First-principles data

[HSE06 ΔSCF on r2SCAN+rVV10 geometries] α-cristobalite SiO2(101) surface with 4.9 single silanol groups per nm², Si atom (in a molecule with no bond to the surface; bonded to O and 3 C) of intact adsorbed SiMe3(OH), coverage 0.61 per nm² (remark: not checked against measurements): core-level Si 2p3/2 binding-energy shift (relative to Si bonded to O and 3 C in gaseous SiMe3(OH)) = 0.15 eV
[PBEsol ΔSCF on r2SCAN+rVV10 geometries] pristine tantalum (110) substrate, Si atom (in ClSi; bonded to Cl, and to 4 Ta of the surface) of reacted SiHCl3 (split into ClSi (on Ta), H (on Ta) and 2 × Cl (on Ta)), coverage 0.81 per nm² (remark: not checked against measurements; other products may be lower): ΔBE(Si 2p3/2) vs. Si bonded to H and 3 Cl in SiHCl3(g) (adsorbate-free surface work function added) = -5.38 eV
[PBEsol ΔSCF on r2SCAN+rVV10 geometries] GaAs(110) fully covered with Ga-OH and As-H groups (one OH per top Ga, one H per top As), Si atom (in Cl5Si2; bonded to 3 Cl and Si) of the adsorbed product of the step O-H* + Si2Cl6 → O-Si(SiCl3)Cl2* + HCl (SiCl3 = trichlorosilyl), coverage 0.74 per nm² (remark: not checked against measurements; the surface is metastable, as it has a lower form; the product may have lower forms): ΔBE(Si 2p3/2) vs. Si bonded to 3 Cl and Si in Si2Cl6(g) = -1.29 eV
[r2SCAN ΔSCF on r2SCAN+rVV10 geometries] AlN(10-10) fully covered with Al-OH and N-H groups (one OH per top Al, one H per top N), Si atom (in Cl5Si2; bonded to 2 Cl and Si, and to O of the surface) of the adsorbed product of the step O-H* + Si2Cl6 → O-Si(SiCl3)Cl2* + HCl (SiCl3 = trichlorosilyl), coverage 1.08 per nm² (remark: not checked against measurements; the surface is metastable, as it has a lower form; the product may have lower forms): ΔBE(Si 2p3/2) vs. Si bonded to 3 Cl and Si in Si2Cl6(g) = -1.74 eV, Si 2p3/2 BE shift due to initial-state effects (ref. Si bound to 3 Cl and Si in Si2Cl6 vapour) = -0.92 eV, core-hole screening contribution to the Si 2p3/2 binding energy shift with respect to Si bound to 3 Cl and another Si in gaseous Si2Cl6 = -0.82 eV
[HSE06 ΔSCF on r2SCAN+rVV10 geometries] β-Si3N4(0001) with 6.0 NH2 and 6.0 NH per nm², Si atom (in Cl5H5HfN3Si2; bonded to 3 Cl and Si) of the adsorbed product of the step Hf-N-H* + Si2Cl6 → Hf-N-Si(SiCl3)Cl2* + HCl (earlier: HfCl4 binds at N-H and loses Cl as HCl, then NH3 replaces the grafted group's Cl with NH2, releasing HCl (three times); SiCl3 = trichlorosilyl), coverage 0.67 per nm² (remark: not checked against measurements; the product may have lower forms): ΔBE(Si 2p3/2) vs. Si bonded to 3 Cl and Si in Si2Cl6(g) = -3.24 eV
[HSE06 ΔSCF on r2SCAN+rVV10 geometries] clean Cu2O(111), Si atom (in C8H21N2Si; bonded to H and 2 N, and to O of the surface) of reacted SiH2(NHtBu)2 (split into C8H21N2Si (on Cu and O) and OH (with O from the slab, with no bond to the surface)), coverage 0.81 per nm² (remark: not checked against measurements; another termination may be more stable; the surface is metastable, as it has a lower form; includes a rearrangement of the slab; other products may be lower): core-level Si 2p3/2 binding-energy shift (relative to Si bonded to 2 H and 2 N in gaseous SiH2(NHtBu)2) = 0.78 eV
[PBEsol ΔSCF on r2SCAN+rVV10 geometries] hydroxylated anatase TiO2(001), with 4.7 terminal OH per nm², Si atom (bonded to H and 3 Cl, and to O of the surface) of intact adsorbed SiHCl3, coverage 0.78 per nm² (remark: not checked against measurements; the real surface's full reconstruction is left out): shift in silicon 2p3/2 binding energy from that of silicon bonded to H and 3 Cl in SiHCl3 vapour = -1.53 eV
[HSE06 ΔSCF on r2SCAN+rVV10 geometries] NH2/H-terminated Si(100)-(2×1) (one of each per dimer, all NH2 on the same side of the dimer row), Si atom (in SiH3; bonded to 3 H, and to Si of the surface) of reacted Si2H6 (split into H5NSi (with NH2 from the slab, with no bond to the surface) and SiH3 (on Si)), coverage 0.85 per nm² (remark: not checked against measurements; other products may be lower): ΔBE(Si 2p3/2) vs. Si bonded to 3 H and Si in Si2H6(g) = -2.30 eV
[HSE06 ΔSCF on r2SCAN+rVV10 geometries] OH-terminated amorphous Al2O3 (7.2 OH nm⁻²), Si atom (in a molecule with no bond to the surface; bonded to 3 H and N) of intact adsorbed SiH3(NiPr2), coverage 0.90 per nm² (remark: not checked against measurements; one small patch, and a learned potential made the glass; the surface is metastable, as it has a lower form): Si 2p3/2 core-level shift (CLS) referenced to Si coordinated by 3 H and N in gas-phase SiH3(NiPr2) = -0.24 eV
[r2SCAN ΔSCF on r2SCAN+rVV10 geometries] bare Ge(100) slab with p(2×2) dimer buckling, Si atom (in Cl3Si; bonded to 3 Cl, and to Ge of the surface; one of 2 alike) of the adsorbed product of the step Si2Cl6 → SiCl3* + SiCl3* (SiCl3 = trichlorosilyl), coverage 0.78 per nm² (remark: not checked against measurements; the product may have lower forms): ΔBE(Si 2p3/2) vs. Si bonded to 3 Cl and Si in Si2Cl6(g) = -2.23 eV, Si 2p3/2 BE shift due to initial-state effects (ref. Si bound to 3 Cl and Si in Si2Cl6 vapour) = -0.38 eV, core-hole screening contribution to the Si 2p3/2 binding energy shift with respect to Si bound to 3 Cl and another Si in gaseous Si2Cl6 = -1.85 eV
[PBEsol ΔSCF on r2SCAN+rVV10 geometries] fluorinated m-HfO2(001) with 7.6 bridging F/nm², Si atom (bonded to N and 3 C) of intact adsorbed SiMe3(NMe2), coverage 0.95 per nm² (remark: not checked against measurements; one of several forms of this termination; the surface is metastable, as it has a lower form): ΔBE(Si 2p3/2) vs. Si bonded to N and 3 C in Me3SiNMe2(g) = 0.43 eV
[r2SCAN ΔSCF on r2SCAN+rVV10 geometries] Ru(0001) with a quarter monolayer of atomic oxygen adsorbed at hcp hollows in a (2×2) arrangement, Si atom (bonded to 3 O and C) of intact adsorbed (3-aminopropyl)triethoxysilane, coverage 0.57 per nm² (remark: not checked against measurements): core-level Si 2p3/2 binding-energy shift (relative to Si bonded to 3 O and C in gaseous APTES, after adding the adsorbate-free surface's work function) = 0.77 eV, initial-state part of the Si 2p3/2 shift (relative to Si bonded to 3 O and C in gaseous APTES, after adding the adsorbate-free surface's work function) = 2.39 eV, final-state (screening) part of the Si 2p3/2 shift (relative to Si bonded to 3 O and C in gaseous APTES, after adding the adsorbate-free surface's work function) = -1.62 eV